Relaxed structures from a DFT study of Co substituting for Al at the Σ3 (112)[1-10] symmetric tilt grain boundary in L12 Al3Sc

They can include metastable forms and reference structures, such as a clean host or a free molecule. Learned potentials proposed many of the starting structures, and made any amorphous part.

A periodic cell (Al179CoSc60, net moment 1.4 μB), relaxed in r2SCAN with the first 40 atoms held:
240
Lattice="11.5587 7.0782 0 -11.5587 7.0782 0 0 0 25.6101" pbc="T T T"
Sc 0 2.244 0.125
Sc 0 9.322 0.125
Al -7.167 4.613 0.354
Al -4.392 4.613 0.354
Al 4.392 4.613 0.354
Al 7.167 4.613 0.354
Al -1.486 4.699 0.416
Al 1.485 4.699 0.416
Al -1.486 11.777 0.416
Al 1.485 11.777 0.416
Sc -2.957 2.21 0.86
Sc 2.957 2.21 0.86
Al -5.78 9.195 0.866
Al 5.779 9.195 0.866
Sc -2.957 9.288 0.86
Sc 2.957 9.288 0.86
Al -10.169 7.025 1.826
Al -1.39 7.025 1.826
Al 1.39 7.025 1.826
Al 10.169 7.025 1.826
Al -7.186 6.944 1.862
Al -4.374 6.944 1.862
Al 4.373 6.943 1.862
Al 7.185 6.943 1.862
Al -5.78 4.835 23.697
Sc -2.883 4.805 23.654
Sc 2.883 4.805 23.654
Al 5.779 4.835 23.697
Sc -2.883 11.883 23.654
Sc 2.883 11.883 23.654
Al 0 4.733 23.753
Al 0 11.811 23.753
Al -9.997 7.127 24.718
Al -1.562 7.127 24.718
Al 1.562 7.127 24.718
Al 9.997 7.127 24.718
Al -7.208 7.172 24.718
Al -4.351 7.172 24.718
Al 4.351 7.172 24.718
Al 7.208 7.172 24.718
Al -2.9 4.57 2.748
Al 2.901 4.569 2.746
Al -2.901 11.646 2.747
Al 2.901 11.648 2.747
Sc -5.78 4.562 2.78
Sc 0 4.614 2.78
Sc 5.779 4.56 2.78
Sc 0 11.692 2.78
Al -1.424 2.217 3.412
Al 1.422 2.218 3.413
Al -1.425 9.295 3.413
Al 1.422 9.297 3.413
Al -7.224 9.276 3.475
Al -4.337 9.276 3.476
Al 4.335 9.277 3.473
Al 7.223 9.278 3.474
Sc -8.674 6.962 4.363
Al -5.781 6.958 4.362
Sc -2.886 6.963 4.364
Al -0.001 6.979 4.354
Sc 2.883 6.962 4.359
Al 5.778 6.959 4.357
Sc 8.675 6.962 4.36
Al 0 14.057 4.355
Al -7.225 4.608 5.235
Al -4.334 4.609 5.234
Al -1.446 4.617 5.226
Al 1.444 4.617 5.225
Al 4.333 4.606 5.232
Al 7.226 4.605 5.231
Al -1.446 11.695 5.226
Al 1.445 11.695 5.226
Al -2.882 2.249 5.99
Al 2.882 2.249 5.996
Sc 0 2.252 5.981
Sc -5.782 9.31 6.007
Al -2.886 9.326 5.996
Sc -0.004 9.33 5.981
Al 2.88 9.329 5.991
Sc 5.778 9.312 6.003
Al -7.231 6.949 6.876
Al -4.333 6.949 6.876
Al 4.326 6.949 6.861
Al 7.23 6.948 6.862
Al -10.118 6.961 6.877
Al -1.441 6.96 6.875
Al 1.438 6.961 6.872
Al 10.118 6.962 6.872
Al -5.782 4.589 7.765
Sc -2.894 4.603 7.771
Al -0.002 4.611 7.753
Sc 2.892 4.603 7.765
Al 5.776 4.585 7.758
Sc -2.897 11.68 7.77
Al -0.002 11.689 7.752
Sc 2.892 11.684 7.775
Al -1.433 2.239 8.482
Al 1.434 2.239 8.49
Al -7.231 9.293 8.491
Al -4.342 9.293 8.489
Al -1.44 9.314 8.486
Al 1.429 9.319 8.483
Al 4.327 9.293 8.474
Al 7.227 9.293 8.475
Sc 5.78 6.945 9.337
Al -8.657 6.945 9.417
Sc -5.788 6.946 9.37
Al -2.908 6.948 9.397
Al 2.904 6.947 9.387
Al 8.653 6.947 9.39
Sc 0 6.975 9.409
Sc -0.006 14.054 9.403
Al -1.498 4.691 10.38
Al 1.494 4.688 10.377
Al -1.498 11.768 10.378
Al 1.489 11.77 10.374
Al -7.208 4.667 10.515
Al -4.361 4.657 10.505
Al 4.359 4.655 10.469
Al 7.192 4.657 10.495
Sc -2.89 2.269 10.849
Al -0.008 2.342 10.945
Sc 2.883 2.271 10.873
Al -5.809 9.325 10.936
Sc -2.895 9.347 10.861
Sc 2.883 9.349 10.853
Al 5.775 9.312 10.893
Al -0.003 9.418 10.951
Al -10.02 7.032 11.91
Al -4.344 6.983 11.922
Al -1.556 7.027 11.915
Al 1.566 7.023 11.915
Al 4.358 6.97 11.916
Al 7.205 6.983 11.919
Al 10 7.029 11.913
Al -7.198 6.953 12.045
Sc 0.001 4.834 12.934
Sc 0.004 11.908 12.927
Al -1.488 2.38 13.221
Al 1.455 2.376 13.223
Al 1.487 9.44 13.222
Al -4.398 9.546 13.175
Al -1.483 9.455 13.221
Al 4.398 9.56 13.157
Al 7.153 9.566 13.155
Al -7.21 9.312 13.267
Sc 2.98 4.823 13.642
Sc -2.972 4.886 13.672
Al 5.788 4.939 13.67
Al -5.821 5.041 13.732
Sc -2.951 11.944 13.668
Sc 2.946 11.955 13.653
Al -1.389 7.136 14.629
Al 1.391 7.111 14.622
Al 10.217 7.125 14.624
Al -10.029 7.156 14.625
Co -7.197 7.139 14.718
Al -4.534 7.212 14.663
Al 4.374 7.212 14.652
Al 7.194 7.218 14.662
Al 2.926 2.429 15.536
Al -2.904 2.512 15.546
Al -2.905 9.582 15.543
Sc -0.001 2.458 15.585
Sc 0.003 9.543 15.581
Sc -5.773 9.617 15.599
Al 2.907 9.605 15.551
Sc 5.779 9.602 15.584
Al 1.434 4.843 16.194
Al -1.422 4.861 16.205
Al -7.203 4.959 16.207
Al -1.424 11.931 16.215
Al 1.42 11.95 16.202
Al -4.33 4.873 16.282
Al 4.331 4.871 16.269
Al 7.23 4.887 16.277
Al 0.014 0.091 17.145
Al -5.819 7.187 17.088
Sc -2.9 7.192 17.139
Al 0.001 7.168 17.143
Sc -8.667 7.192 17.174
Sc 2.887 7.191 17.151
Al 5.785 7.194 17.15
Sc 8.687 7.195 17.152
Al -1.443 2.459 18.025
Al 1.452 2.454 18.023
Al -7.227 9.55 18.035
Al -4.335 9.542 18.032
Al -1.448 9.532 18.021
Al 1.442 9.531 18.025
Al 4.337 9.547 18.028
Al 7.228 9.548 18.03
Sc -5.778 4.841 18.8
Al -2.879 4.827 18.788
Sc 0.007 4.817 18.771
Al 2.886 4.829 18.791
Sc 5.781 4.842 18.801
Al -2.879 11.905 18.789
Sc 0.005 11.897 18.776
Al 2.888 11.899 18.776
Al -10.116 7.188 19.675
Al -7.224 7.204 19.658
Al -4.328 7.202 19.651
Al -1.441 7.188 19.664
Al 1.44 7.188 19.667
Al 4.33 7.205 19.658
Al 7.236 7.204 19.661
Al 10.123 7.189 19.669
Al -0.001 9.537 20.548
Sc -2.891 2.47 20.568
Al 0.002 2.461 20.551
Sc 2.895 2.471 20.569
Sc -2.894 9.546 20.565
Sc 2.893 9.549 20.561
Al -5.778 9.569 20.557
Al 5.782 9.567 20.555
Al -1.431 4.836 21.28
Al 1.432 4.836 21.28
Al -7.227 4.859 21.274
Al -4.327 4.86 21.273
Al 4.332 4.861 21.277
Al 7.232 4.861 21.273
Al -1.432 11.912 21.281
Al 1.432 11.912 21.28
Sc -5.777 7.207 22.134
Sc 5.782 7.208 22.139
Sc 0.001 0.097 22.21
Al -8.654 7.204 22.189
Al -2.902 7.201 22.183
Sc 0.001 7.176 22.208
Al 2.903 7.203 22.185
Al 8.658 7.202 22.186
Al -1.493 2.383 23.176
Al 1.493 2.383 23.177
Al -1.495 9.461 23.175
Al 1.493 9.461 23.174
Al -7.198 9.494 23.285
Al -4.36 9.495 23.282
Al 4.358 9.494 23.284
Al 7.199 9.495 23.284

A periodic cell (Al179CoSc60), relaxed in r2SCAN with the first 40 atoms held:
240
Lattice="11.5587 7.0782 0 -11.5587 7.0782 0 0 0 25.6101" pbc="T T T"
Sc 0 2.244 0.125
Sc 0 9.322 0.125
Al -7.167 4.613 0.354
Al -4.392 4.613 0.354
Al 4.392 4.613 0.354
Al 7.167 4.613 0.354
Al -1.486 4.699 0.416
Al 1.485 4.699 0.416
Al -1.486 11.777 0.416
Al 1.485 11.777 0.416
Sc -2.957 2.21 0.86
Sc 2.957 2.21 0.86
Al -5.78 9.195 0.866
Al 5.779 9.195 0.866
Sc -2.957 9.288 0.86
Sc 2.957 9.288 0.86
Al -10.169 7.025 1.826
Al -1.39 7.025 1.826
Al 1.39 7.025 1.826
Al 10.169 7.025 1.826
Al -7.186 6.944 1.862
Al -4.374 6.944 1.862
Al 4.373 6.943 1.862
Al 7.185 6.943 1.862
Al -5.78 4.835 23.697
Sc -2.883 4.805 23.654
Sc 2.883 4.805 23.654
Al 5.779 4.835 23.697
Sc -2.883 11.883 23.654
Sc 2.883 11.883 23.654
Al 0 4.733 23.753
Al 0 11.811 23.753
Al -9.997 7.127 24.718
Al -1.562 7.127 24.718
Al 1.562 7.127 24.718
Al 9.997 7.127 24.718
Al -7.208 7.172 24.718
Al -4.351 7.172 24.718
Al 4.351 7.172 24.718
Al 7.208 7.172 24.718
Al 2.902 4.568 2.747
Al -2.899 11.649 2.747
Al 2.903 11.646 2.748
Sc -5.777 4.562 2.781
Al -2.899 4.573 2.75
Sc 0.002 4.615 2.783
Sc 5.781 4.561 2.779
Sc 0.002 11.692 2.781
Al -1.423 2.218 3.413
Al 1.424 2.218 3.415
Al -1.424 9.296 3.418
Al 1.423 9.296 3.417
Al -7.219 9.276 3.475
Al -4.334 9.278 3.48
Al 4.337 9.275 3.474
Al 7.226 9.277 3.474
Sc -8.672 6.96 4.362
Al -5.776 6.96 4.361
Sc -2.883 6.969 4.374
Al 0 6.981 4.358
Sc 2.885 6.962 4.358
Al 5.781 6.956 4.358
Sc 8.676 6.963 4.364
Al 0.001 14.056 4.355
Al -7.219 4.606 5.236
Al -4.328 4.611 5.237
Al -1.443 4.623 5.233
Al 1.442 4.621 5.229
Al 4.336 4.605 5.232
Al 7.23 4.605 5.236
Al -1.444 11.694 5.231
Al 1.449 11.692 5.228
Al -2.878 2.251 5.992
Sc -0.001 2.251 5.978
Al 2.881 2.251 5.985
Sc -5.776 9.31 6.012
Al -2.878 9.33 6.017
Sc -0.001 9.332 5.989
Al 2.883 9.326 5.993
Sc 5.786 9.308 6
Al -7.225 6.948 6.873
Al 4.333 6.944 6.86
Al 7.236 6.942 6.871
Al -10.117 6.956 6.874
Al -4.321 6.957 6.886
Al -1.437 6.974 6.894
Al 1.441 6.97 6.878
Al 10.121 6.955 6.88
Al -5.771 4.589 7.763
Sc -2.889 4.61 7.782
Al -0.001 4.622 7.761
Sc 2.892 4.601 7.758
Al 5.779 4.576 7.765
Sc -2.89 11.677 7.788
Al 0.003 11.683 7.763
Sc 2.899 11.678 7.771
Al -1.433 2.235 8.477
Al 1.423 2.237 8.473
Al -7.241 9.29 8.473
Al -4.317 9.302 8.516
Al -1.433 9.33 8.526
Al 1.422 9.329 8.501
Al 4.345 9.288 8.46
Al 7.239 9.288 8.47
Sc 5.787 6.938 9.35
Al -8.656 6.94 9.396
Al 2.905 6.947 9.372
Al 8.664 6.938 9.403
Sc -5.764 6.95 9.365
Al -2.891 6.966 9.414
Sc -0.002 7.006 9.442
Sc 0.001 14.049 9.412
Al -1.517 4.739 10.439
Al 1.478 4.698 10.35
Al -1.472 11.738 10.412
Al 1.504 11.748 10.392
Al 7.199 4.644 10.536
Al -7.185 4.663 10.49
Al 4.336 4.654 10.469
Al -4.338 4.693 10.553
Sc -2.876 2.281 10.845
Sc 2.835 2.272 10.844
Sc 2.926 9.335 10.823
Al -0.014 2.351 10.944
Al -5.85 9.326 10.855
Al 5.799 9.329 10.889
Sc -2.859 9.339 10.998
Al 0.012 9.42 11.056
Al -10.018 7.002 11.924
Al -7.22 6.985 11.923
Al 1.585 7.024 11.909
Al 4.377 6.975 11.92
Al 7.228 7.009 11.916
Al 10.011 7.016 11.919
Al -4.336 7.04 11.967
Al -1.448 7.081 11.98
Sc 0.053 4.801 12.93
Sc -0.012 11.872 12.966
Al -4.611 9.735 13.086
Al 1.469 2.346 13.23
Al -1.485 2.383 13.221
Al 1.605 9.443 13.203
Al -7.226 9.513 13.155
Al 4.408 9.551 13.153
Al 7.192 9.564 13.159
Co -2.872 8.289 13.546
Sc -2.945 4.939 13.648
Al -5.795 4.958 13.635
Sc -2.962 11.934 13.609
Sc 2.964 4.857 13.67
Al 5.77 5.019 13.697
Sc 2.937 11.933 13.672
Al -1.241 7.027 14.641
Al -10.196 7.11 14.638
Al 1.442 7.128 14.611
Al 10.155 7.126 14.622
Al -7.233 7.203 14.663
Al -4.519 7.152 14.69
Al 4.38 7.226 14.67
Al 7.198 7.216 14.66
Al -2.895 2.516 15.549
Sc -0.022 9.521 15.459
Al -2.896 9.656 15.488
Sc -0.003 2.445 15.593
Al 2.881 2.508 15.56
Sc -5.823 9.589 15.591
Al 2.913 9.586 15.558
Sc 5.792 9.587 15.585
Al -1.427 4.847 16.209
Al 1.412 4.863 16.194
Al -1.427 11.917 16.166
Al 1.414 11.906 16.213
Al -7.222 4.869 16.273
Al -4.338 4.876 16.268
Al 4.331 4.877 16.279
Al 7.228 4.865 16.26
Sc -2.883 7.214 17.084
Al 0.008 7.192 17.137
Al -0.009 0.078 17.151
Sc -8.688 7.181 17.163
Al -5.792 7.199 17.17
Sc 2.89 7.186 17.162
Al 5.784 7.193 17.157
Sc 8.674 7.193 17.158
Al -1.445 2.455 18.033
Al 1.437 2.45 18.035
Al -7.234 9.543 18.038
Al -1.448 9.544 17.966
Al 1.428 9.532 17.988
Al 4.334 9.543 18.03
Al 7.227 9.547 18.035
Al -4.325 9.552 18.006
Sc -5.784 4.839 18.804
Al -2.882 4.834 18.773
Sc 0.004 4.824 18.773
Al 2.88 4.827 18.794
Sc 5.781 4.839 18.797
Al -2.883 11.896 18.776
Sc -0.005 11.893 18.772
Al 2.875 11.896 18.786
Al -4.323 7.209 19.642
Al -1.443 7.198 19.642
Al -10.126 7.186 19.675
Al -7.238 7.199 19.665
Al 1.438 7.191 19.664
Al 4.329 7.203 19.663
Al 7.23 7.202 19.661
Al 10.118 7.186 19.668
Al -0.004 9.536 20.531
Al -5.778 9.562 20.545
Sc -2.894 2.471 20.561
Al -0.002 2.461 20.555
Sc 2.891 2.468 20.569
Sc -2.892 9.549 20.552
Sc 2.885 9.545 20.555
Al 5.777 9.565 20.558
Al -1.435 4.839 21.276
Al 1.43 4.837 21.281
Al -7.231 4.855 21.277
Al -4.328 4.863 21.27
Al 4.33 4.858 21.277
Al 7.229 4.855 21.272
Al -1.432 11.907 21.281
Al 1.43 11.91 21.28
Sc -5.777 7.208 22.133
Sc 5.78 7.206 22.14
Sc -0.002 0.095 22.209
Al -8.657 7.201 22.187
Al -2.903 7.205 22.18
Sc -0.003 7.178 22.198
Al 2.902 7.203 22.186
Al 8.655 7.202 22.185
Al -1.494 2.383 23.175
Al 1.491 2.382 23.177
Al -1.494 9.463 23.17
Al 1.491 9.462 23.171
Al -7.2 9.494 23.282
Al -4.361 9.496 23.277
Al 4.356 9.494 23.28
Al 7.198 9.495 23.281

A periodic cell (Al179CoSc60, net moment 1.4 μB), relaxed in r2SCAN with the first 40 atoms held:
240
Lattice="11.5587 7.0782 0 -11.5587 7.0782 0 0 0 25.6101" pbc="T T T"
Sc 0 2.244 0.125
Sc 0 9.322 0.125
Al -7.167 4.613 0.354
Al -4.392 4.613 0.354
Al 4.392 4.613 0.354
Al 7.167 4.613 0.354
Al -1.486 4.699 0.416
Al 1.485 4.699 0.416
Al -1.486 11.777 0.416
Al 1.485 11.777 0.416
Sc -2.957 2.21 0.86
Sc 2.957 2.21 0.86
Al -5.78 9.195 0.866
Al 5.779 9.195 0.866
Sc -2.957 9.288 0.86
Sc 2.957 9.288 0.86
Al -10.169 7.025 1.826
Al -1.39 7.025 1.826
Al 1.39 7.025 1.826
Al 10.169 7.025 1.826
Al -7.186 6.944 1.862
Al -4.374 6.944 1.862
Al 4.373 6.943 1.862
Al 7.185 6.943 1.862
Al -5.78 4.835 23.697
Sc -2.883 4.805 23.654
Sc 2.883 4.805 23.654
Al 5.779 4.835 23.697
Sc -2.883 11.883 23.654
Sc 2.883 11.883 23.654
Al 0 4.733 23.753
Al 0 11.811 23.753
Al -9.997 7.127 24.718
Al -1.562 7.127 24.718
Al 1.562 7.127 24.718
Al 9.997 7.127 24.718
Al -7.208 7.172 24.718
Al -4.351 7.172 24.718
Al 4.351 7.172 24.718
Al 7.208 7.172 24.718
Al -2.9 4.568 2.748
Al 2.902 4.567 2.746
Al -2.9 11.646 2.747
Al 2.901 11.645 2.746
Sc -5.779 4.559 2.779
Sc 0 4.613 2.78
Sc 5.78 4.559 2.779
Sc 0 11.69 2.78
Al -1.424 2.215 3.413
Al 1.423 2.217 3.413
Al -1.424 9.293 3.414
Al 1.422 9.294 3.415
Al -7.222 9.274 3.474
Al -4.335 9.275 3.476
Al 4.335 9.274 3.474
Al 7.223 9.275 3.476
Sc -8.675 6.958 4.359
Al -5.779 6.955 4.36
Sc -2.883 6.96 4.364
Al 0 6.977 4.357
Sc 2.883 6.959 4.361
Al 5.779 6.955 4.358
Sc 8.675 6.96 4.362
Al 0 14.054 4.354
Al -7.225 4.602 5.233
Al -4.332 4.604 5.233
Al -1.445 4.615 5.229
Al 1.443 4.615 5.226
Al 4.334 4.602 5.231
Al 7.226 4.603 5.232
Al -1.444 11.692 5.227
Al 1.445 11.69 5.226
Al -2.882 2.245 5.993
Sc -0.001 2.248 5.979
Al 2.882 2.245 5.989
Sc -5.778 9.306 6.007
Al -2.88 9.323 5.997
Sc -0.002 9.327 5.984
Al 2.88 9.323 5.996
Sc 5.778 9.305 6.005
Al -7.233 6.943 6.864
Al -4.325 6.944 6.87
Al 4.327 6.942 6.865
Al 7.231 6.943 6.867
Al -10.12 6.954 6.872
Al -1.439 6.959 6.883
Al 1.437 6.958 6.878
Al 10.119 6.957 6.874
Al -5.779 4.578 7.757
Sc -2.894 4.602 7.776
Al -0.002 4.611 7.754
Sc 2.893 4.597 7.764
Al 5.779 4.578 7.759
Sc -2.893 11.675 7.771
Al -0.001 11.684 7.755
Sc 2.893 11.674 7.772
Al -1.432 2.233 8.482
Al 1.43 2.233 8.479
Al -7.231 9.287 8.475
Al -4.325 9.285 8.489
Al -1.431 9.312 8.498
Al 1.427 9.311 8.493
Al 4.326 9.284 8.479
Al 7.228 9.286 8.479
Sc -5.786 6.937 9.338
Sc 5.777 6.934 9.346
Al -8.658 6.938 9.392
Al -2.902 6.939 9.425
Al 2.898 6.939 9.391
Al 8.657 6.939 9.393
Sc -0.007 6.973 9.427
Sc 0.001 14.047 9.408
Al -1.511 4.703 10.404
Al 1.485 4.678 10.36
Al -1.487 11.755 10.38
Al 1.491 11.754 10.384
Al -7.202 4.65 10.497
Al 4.354 4.648 10.48
Al 7.202 4.649 10.498
Al -4.363 4.652 10.491
Sc 2.875 2.263 10.848
Sc -2.88 2.263 10.853
Al -5.786 9.313 10.892
Sc -2.873 9.341 10.877
Sc 2.881 9.332 10.863
Al 5.782 9.307 10.897
Al -0.002 2.33 10.951
Al -0.007 9.407 10.983
Al -10.004 7.009 11.92
Al -7.213 6.982 11.916
Al -4.362 6.982 11.913
Al 1.56 6.999 11.916
Al 4.349 6.969 11.925
Al 7.211 6.977 11.922
Al 10.003 7.005 11.916
Al -1.532 7.005 12.048
Sc 0.002 4.773 12.909
Sc -0.005 11.869 12.944
Al -1.486 2.347 13.226
Al 1.495 2.358 13.226
Al 1.501 9.408 13.25
Al -4.414 9.546 13.161
Al 4.406 9.544 13.16
Al 7.173 9.54 13.16
Al -7.174 9.556 13.157
Al -1.477 9.326 13.298
Sc -2.934 4.876 13.628
Sc 2.933 4.886 13.682
Al -5.759 4.989 13.667
Al 5.778 4.966 13.677
Sc -2.949 11.922 13.656
Sc 2.966 11.938 13.666
Al 1.013 7.048 14.582
Al -10.159 7.124 14.634
Al 10.179 7.116 14.631
Al -7.157 7.219 14.659
Al -4.255 7.232 14.653
Co -1.551 7.19 14.713
Al 4.379 7.22 14.663
Al 7.189 7.213 14.664
Al -2.88 9.54 15.545
Al -2.887 2.54 15.557
Sc 0.003 2.466 15.583
Al 2.902 2.512 15.551
Sc -5.78 9.602 15.582
Sc 0.009 9.566 15.599
Al 2.906 9.604 15.551
Sc 5.791 9.607 15.581
Al -1.343 5.002 16.048
Al 1.445 4.848 16.228
Al -1.43 11.93 16.219
Al 1.432 11.947 16.224
Al -7.216 4.882 16.274
Al -4.321 4.892 16.262
Al 4.332 4.893 16.267
Al 7.229 4.878 16.27
Al -5.765 7.197 17.143
Al -0.043 7.19 17.121
Sc 2.85 7.2 17.119
Al 5.776 7.198 17.149
Al 0.007 0.097 17.153
Sc -8.663 7.198 17.159
Sc -2.881 7.204 17.174
Sc 8.678 7.198 17.156
Al -1.44 2.463 18.022
Al 1.444 2.461 18.026
Al 1.444 9.541 18.027
Al 4.329 9.547 18.026
Al 7.222 9.546 18.033
Al -7.225 9.553 18.029
Al -4.327 9.555 18.028
Al -1.447 9.551 18.037
Sc -5.774 4.845 18.797
Al -2.875 4.823 18.769
Sc -0.003 4.824 18.767
Al 2.88 4.838 18.784
Sc 5.781 4.844 18.797
Al -2.879 11.914 18.797
Sc 0.003 11.907 18.786
Al 2.886 11.909 18.791
Al -10.116 7.194 19.674
Al -7.228 7.206 19.662
Al -4.327 7.209 19.666
Al -1.437 7.193 19.669
Al 1.438 7.191 19.657
Al 4.319 7.205 19.651
Al 7.23 7.207 19.66
Al 10.123 7.199 19.67
Sc -2.894 2.474 20.562
Al 0.002 2.466 20.551
Sc 2.895 2.474 20.567
Al 0 9.546 20.554
Sc 2.891 9.55 20.566
Al -5.779 9.571 20.558
Sc -2.893 9.554 20.573
Al 5.777 9.568 20.55
Al -1.431 4.837 21.278
Al 1.433 4.84 21.276
Al -7.227 4.861 21.276
Al -4.326 4.863 21.27
Al 4.328 4.866 21.273
Al 7.229 4.865 21.274
Al -1.431 11.918 21.286
Al 1.434 11.918 21.283
Sc -5.779 7.21 22.141
Sc 5.778 7.211 22.138
Sc 0.002 0.1 22.211
Al -8.655 7.204 22.188
Al -2.903 7.205 22.189
Sc 0.001 7.177 22.203
Al 2.901 7.202 22.184
Al 8.655 7.206 22.186
Al -1.494 2.384 23.175
Al 1.493 2.384 23.177
Al -1.492 9.462 23.177
Al 1.493 9.461 23.176
Al -7.202 9.495 23.288
Al -4.36 9.497 23.288
Al 4.356 9.494 23.285
Al 7.199 9.495 23.283
